Computed values

Within r2SCAN+U, MnFeCrO4 (P4122) is found to have a principal EFG component Vzz at the Mn site of 0.118 ×10²¹ V/m², a Mn quadrupolar asymmetry parameter ηQ of 0.75, an absolute value of the nuclear quadrupole coupling constant of manganese of 0.944 MHz, a highest NQR transition frequency for Mn of 0.260 MHz, a principal EFG component Vzz at the Fe site of -2.62 ×10²¹ V/m² and a Fe quadrupolar asymmetry parameter ηQ of 0.14.
orthorhombic O11 Sr4 Ti4 (No. 25) was studied in r2SCAN+U, where its DOS at the Fermi level equals 0.21 per eV per atom.
Within DFT-r2SCAN, orthorhombic Al2 Zn3 (No. 70) is found to have a Zn 3d electron count per atom (filled states) of 10, a normalized first moment of the occupied Zn 3d projected density of states about EF of -7.90 eV, an Al 3p electron count per atom (filled states) of 2.9 and a normalized first moment of the occupied Al 3p projected density of states about EF of -4.12 eV.
monoclinic ordered Cs₂Ga₂.₅Al₀.₅ (No. 5) was studied in DFT-HSE06, where its theoretical smallest direct gap equals 0.82 eV and its theoretical band gap with SOC equals 0.56 eV.
hexagonal C1 Co1 Zr1 (No. 189) was studied in DFT-r2SCAN, where its absolute value of the nuclear quadrupole coupling constant of cobalt equals 2.63 MHz and its highest NQR transition frequency for Co equals 0.506 MHz.
tetragonal Bi1 Sn2 Sr2 (No. 127) was studied in r2SCAN+rVV10, where its hyperbolic spectral bandwidth Δ(ħω) equals 0.00 eV and its average interband contribution to Im(ε) in the 800–2500 nm range equals 23.
orthorhombic ordered LaGa₁.₅Al₀.₅ (No. 69) was studied in DFT-r2SCAN, where its bulk elastic modulus equals 71 GPa.
Within DFT-r2SCAN, orthorhombic Ca1 I1 O2 Sb1 (No. 63) is found to have a Sb 5s electron count per atom (filled states) of 1.6, a centroid of the occupied Sb 5s PDOS (E_VBM = 0) of -6.53 eV, a Sb 5p electron count per atom (filled states) of 1.6, a centroid of the occupied Sb 5p PDOS (E_VBM = 0) of -3.99 eV, an O 2p electron count per atom (filled states) of 5.1 and a centroid of the occupied O 2p PDOS (E_VBM = 0) of -3.53 eV.
Within DFT-r2SCAN, tetragonal As1 Ni5 Sb1 (No. 123) is found to have a R(450 nm) of 43 %, a R(550 nm) of 54 %, a R(633 nm) of 55 % and a R(650 nm) of 55 %.
orthorhombic Ba3 Bi3 Pt2 (No. 63) was studied in r2SCAN+rVV10, where its C_abs/V of a small sphere in water (400–700 nm) equals 13 μm²/μm³ and its C_abs/V of a small sphere in water (700–1350 nm) equals 7.9 μm²/μm³.
monoclinic B5 Co1 O10 Yb1 (No. 14) was studied in r2SCAN+U, where its maximum spin moment within an atomic sphere equals 2.61 μ_B, its average spin splitting in the highest 1 eV of occupied states equals 0.010 eV, its average spin splitting in the lowest 1 eV of unoccupied states equals 0.004 eV and its E(best non-AM order) − E(best AM order) equals 0.2 meV per magnetic atom.
Within DFT-r2SCAN, tetragonal Ge3 Mg1 Pt4 Sr2 (No. 115) is found to have a R(450 nm) of 47 %, a R(550 nm) of 51 %, a R(633 nm) of 57 % and a R(650 nm) of 58 %.